Calculated properties

hybrid DFT (HSE06) gives the (121) facet of ScGdS3 (No. 62) (outermost layer S, subsurface 2 S, S and S, from the bulk band edges) an ionization energy of 6.66 eV.
hybrid DFT (HSE06) gives C on As's site next to Si on Al's site in zinc-blende AlAs (F-43m) a binding energy for C_As⁻¹ + Si_Al⁺¹ → (C_As-Si_Al)⁰ (isolated defects minus complex) of 0.34 eV.
DFT (r2SCAN) gives the (110) facet of Pt2Y5Sb (No. 140) (outermost layer Pt, subsurface 2 Y) a work function Φ of 3.29 eV.
r2SCAN+U gives the (010) facet of beta-chromium phosphate (outermost layer half a plane of Cr, subsurface 2 O, from the bulk band edges) an ionization energy of 8.56 eV.
DFT (r2SCAN) predicts that the (100) facet of Hg4Pt (No. 229) (outermost layer half a plane of Hg, subsurface Pt) has a perpendicular relaxation of the outermost mercury atoms away from the slab's central plane of 0.30 angstrom.
DFT (r2SCAN) gives the (10-1) facet of Ir2Bi5O12 (No. 12) (outermost layer 2 O, subsurface Bi) a work function Φ of 4.23 eV.
DFT (r2SCAN) predicts that the (110) surface of CuAs2O6 (C2/c) (ending in O (out of AsO) over As (out of AsO) and 2 O, from the bulk band edges) has an EA of 7.39 eV.
DFT (r2SCAN) gives the (111) surface of Ni3O4 (Fd-3m) (ending in Ni over Ni and 4 O and, on the other side, ending in Ni over 4 O) an average surface energy of 1.54 J m-2 and a tensile surface stress averaged over both faces and all in-plane directions of 0.2 N/m.
hybrid DFT (HSE06) gives the Si–Mg complex (Si_Zr–Mg_Zr) in monoclinic zirconia (remark: some electrons of Mg_Zr–Si_Zr(-3) may be the host's own; shallow levels aren't counted) a lowest charge at which the defect is stable of -3 e.
hybrid DFT (HSE06) predicts that a Be dopant on a B site (Be_B) in h-boron nitride (remark: further charges may be stable) has a PL FWHM (300 K, electron capture, initial charge 0) of 0.54 eV.
r2SCAN with HSE06 band edges gives a N dopant on an O site (N_O) in lanthanum rhodate (No. 62) (8d (0.2, 0.55, 0.7), at the defect's most favourable chemical potentials) an energy of formation for net charge +1 with the electron chemical potential at the VBM of 1.85 eV, an energy of formation for net charge 0 with the electron chemical potential at the VBM of 2.63 eV and an energy of formation for net charge -1 with the electron chemical potential at the VBM of 4.19 eV.
DFT (r2SCAN) gives the (100) facet of B-niobium pentoxide (outermost layer O, subsurface Nb) an occupied surface-state energy relative to the VBM of 1.38 eV and a half the trace of the surface stress tensor (tensile positive) of 1.1 N/m.
DFT (r2SCAN) predicts that the (100) facet of InNi2Pr (No. 51) (outermost layer PrNiIn, subsurface Ni) has a work function Φ of 3.33 eV.
r2SCAN+rVV10 with HSE06 band edges predicts that a Se interstitial (Se_i) in bismuth selenide (No. 12) (at the allowed chemical potentials that minimize its formation energy) (remark: further charges may be stable) has an energy of formation for net charge 0 with the electron chemical potential at the VBM of 1.27 eV, an energy of formation for net charge -1 with the electron chemical potential at the VBM of 2.36 eV and an energy of formation for net charge -2 with the electron chemical potential at the VBM of 2.51 eV.
r2SCAN with HSE06 band edges gives interstitial F in tetragonal LaOF (P4/nmm) (in the growth that favours it most) (remark: further charges may be stable) a formation energy for E_F in the middle of the band gap of -0.05 eV.
r2SCAN with HSE06 band edges gives Sb vacancy in FeSbS (P21/c) (remark: further charges may be stable) a (0/+2) charge transition level above the VBM of 0.52 eV, a (0/+2) charge transition level below the CBM of 0.79 eV, a (-1/0) charge transition level above the VBM of 0.66 eV, a (-1/0) charge transition level below the CBM of 0.66 eV, a (-2/-1) charge transition level above the VBM of 0.88 eV and a (-2/-1) charge transition level below the CBM of 0.44 eV.